DFT results

(NH4)2Cd4ClF9 (space group P2_1/m) by r²SCAN => density 4.38 g/cm^3, signed distance to the hull of all other phases (positive above) 33 meV/atom, atomisation energy per atom 3.35 eV per atom
Ti5Si2Sb2 (space group Cmce) by r²SCAN => density 5.69 g/cm^3, atomisation energy per atom 4.93 eV per atom, total density of states (TDOS) at E_F 0.634 per eV per atom
RbLi2Bi (space group Pmmn) by r2SCAN+rVV10 => density 4.18 g/cm^3, atomisation energy per atom 2.25 eV per atom
NaSr3SiS3 (space group Pban) by r²SCAN => density 3.19 g/cm^3, signed distance to the hull of all other phases (positive above) 31 meV/atom, atomisation energy per atom 4.33 eV per atom
Fe13Cu2Si4 (space group Cmmm) by r²SCAN => density 7.48 g/cm^3, atomisation energy per atom 4.74 eV per atom, total density of states (TDOS) at E_F 0.62 per eV per atom
2H-calcium digermanide by r²SCAN => density 4.37 g/cm^3, signed distance to the hull of all other phases (positive above) -43 meV/atom, atomisation energy per atom 3.84 eV per atom, total density of states (TDOS) at E_F 0.09 per eV per atom
Ba35GdInGe15O4 (space group Pm) by r²SCAN => density 5.10 g/cm^3, signed distance to the hull of all other phases (positive above) 54 meV/atom, atomisation energy per atom 3.54 eV per atom, total density of states (TDOS) at E_F 0.00 per eV per atom
BaSr2Sn2O7 (space group P4_2/mnm) by r²SCAN => density 6.28 g/cm^3, signed distance to the hull of all other phases (positive above) 0 meV/atom, atomisation energy per atom 5.24 eV per atom